* zinc telluride [F-43m], (110) surface, 19.5 Å thick slab, relaxed (1×1) surface cell, cleaved between planes 2.16 Å apart, both surfaces terminated by Zn and Te, Zn atom 2.25 Å below the topmost atom: DFT-r2SCAN z − z_bulk (z along the outward surface normal) 0.11 Å, magnitude of the lateral shift from the unrelaxed bulk position 0.04 Å, q_Bader 0.58 e, shortest Zn-Te interatomic distance 2.633 Å
* elemental rhodium [Fm-3m], (211) surface, 15.5 Å thick slab, relaxed (1×1) surface cell, cleaved between planes 0.78 Å apart, topmost Rh atom: DFT-r2SCAN (remark: r2SCAN probably overstates the clean faces' magnetism) z − z_bulk (z along the outward surface normal) -0.14 Å, magnitude of the lateral shift from the unrelaxed bulk position 0.06 Å, q_Bader -0.06 e, minimum Rh-Rh distance 2.588 Å
* Pt3Ti [Pm-3m], (100) surface, L12 structure, 15.7 Å slab, relaxed in the 1×1 cell, cut between atomic planes 1.96 Å apart, with Pt and Ti outermost on one side and Pt on the other, on the side cut with Pt and Ti outermost, for the outermost Ti atom: DFT-r2SCAN z − z_bulk (z along the outward surface normal) 0.00 Å, magnitude of the lateral shift from the unrelaxed bulk position 0.00 Å, q_Bader 1.55 e, shortest Ti-Pt interatomic distance 2.772 Å
* titanium [P63/mmc], step kink (close-packed steps, A/B alternating) on the (0001) surface, unreconstructed, from vicinal (-1 3 -2 18), kink spacing 7.2 Å, terrace width 9.0 Å, averaged over A and B steps and over Ti atoms with coordination number 6 (cutoff 3.41 Å): DFT-PBEsol outward displacement from the bulk position normal to the vicinal surface -0.23 Å, mean bond strain with respect to the bulk crystal -3.8 %, occupied d-band center relative to the Fermi level -0.93 eV
* gallium sesquioxide [C2/m], (111) surface, β-gallia-type structure, axes b < c < a, β = 104°, 17.9 Å slab, relaxed in the 1×1 cell, cut between atomic planes 1.16 Å apart, with O outermost on both sides, on one of the slab's two faces, for the Ga atom 0.82 Å below the outermost atom: DFT-r2SCAN (remark: a lower structure may be missing) z − z_bulk (z along the outward surface normal) -0.08 Å, magnitude of the lateral shift from the unrelaxed bulk position 0.12 Å, q_Bader 1.94 e, shortest Ga-O interatomic distance 1.805 Å
* strontium monoxide [Fm-3m], (110) surface, 16.4 Å thick slab, relaxed (1×1) surface cell, cleaved between planes 1.82 Å apart, both surfaces terminated by Sr and O, O atom 0.10 Å below the topmost atom: DFT-r2SCAN z − z_bulk (z along the outward surface normal) -0.21 Å, magnitude of the lateral shift from the unrelaxed bulk position 0.00 Å, q_Bader -1.53 e, shortest O-Sr interatomic distance 2.404 Å
* nickel monoaluminide [Pm-3m], step kink (step edge ∥ [1-11]) on the (110) surface, unreconstructed stepped (10 7 -2) surface, kink–kink distance 11.6 Å, terrace width 8.5 Å, kink deficient in aluminum by 0.5 atoms with respect to bulk and terrace stoichiometry, mean of the Ni atoms having 10 neighbours inside 2.98 Å: DFT-PBEsol outward displacement from the bulk position normal to the vicinal surface -0.12 Å, mean bond strain with respect to the bulk crystal -1.8 %, occupied d-band center relative to the Fermi level -1.98 eV
* tungsten(IV) sulfide [P63/mmc], (0001) surface, 2H polytype, 25.0 Å slab, relaxed in the 1×1 cell, cut between atomic planes 3.12 Å apart, with S outermost on both sides, for the outermost S atom: r²SCAN+rVV10 z − z_bulk (z along the outward surface normal) 0.00 Å, magnitude of the lateral shift from the unrelaxed bulk position 0.00 Å, q_Bader -0.71 e, shortest S-W interatomic distance 2.406 Å
* NiSi2, open step along [11-2] on the (111) surface, fluorite structure, unreconstructed, terrace ending in a whole Si-Ni-Si layer, one layer high, from the vicinal (375) surface with terraces 9.5 Å wide, second lowest-energy edge termination in PBEsol at midway chemical potentials, whose least coordinated atom is Si with 5 neighbours, stoichiometric, for the Si atom with 8 neighbours within 2.80 Å: DFT-PBEsol outward displacement from the bulk position normal to the vicinal surface 0.19 Å, mean bond strain with respect to the bulk crystal 1.6 %
* vanadium trialuminide [I4/mmm], (101) surface, D0_22 structure, 17.0 Å slab relaxed in a 1×1 surface cell, cleaved between planes 0.85 Å apart, Al-terminated on both sides, one face, outermost Al atom: DFT-r2SCAN (remark: r2SCAN probably overstates the clean faces' magnetism) outward displacement relative to the bulk-terminated position, lower of 2 distinct values -0.09 Å, displacement along the surface normal from the bulk site, outward positive, maximum of 2 distinct values 0.12 Å, lateral displacement from the bulk site, lower of 2 distinct values 0.05 Å, lateral displacement from the bulk site, the higher of its 2 distinct values 0.08 Å, Bader partial charge QB (min. of 2 distinct values) -0.07 e, net Bader charge, the higher of its 2 different values 0.00 e